DFT results

Compound	Space group	Case	Method	Elastic Debye temperature [K]	expt.
tetragonal RhHf	P4/mmm	in the TiRh lattice	HSE06 hybrid DFT	300.3	unstrained RhHf (phase not stated): Debye temperature 270 K (calorimetric, annealed 3 h at 1600 C)
monoclinic In₂Li₂SiS₆	Cc	-	HSE06 hybrid DFT	283.3	-
GaIn5As3Sb3	Pmm2	-	SevenNet-l3i5 (machine-learned potential)	189.2	-
cubic MnCrHf₂	Fm-3m	-	r2SCAN meta-GGA	311.8	-
W3Mo5	Imm2	-	DFT (PBEsol)	422.1	-
tetragonal Ir₂FeW	P4/mmm	-	HSE06 hybrid DFT	486.7	-
YTiPt2	P4/mmm	on the lattice of YHfPt2	r2SCAN meta-GGA	196.8	-
hexagonal CaSrNI	P6₃mc	-	PET-OMat-S (machine-learned potential)	281.0	-
Rb2AgCuTe2	P-6m2	on the lattice of K2AgCuTe2	DFT (PBEsol)	207.6	-
tetragonal B₂PSb	I-42d	-	DFT (PBEsol)	652.8	-
TaPtGe	P21/m	-	DFT (PBEsol)	293.1	-
monoclinic Ni₃PdTi₂HfP₄	Pm	-	r2SCAN meta-GGA	468.8	-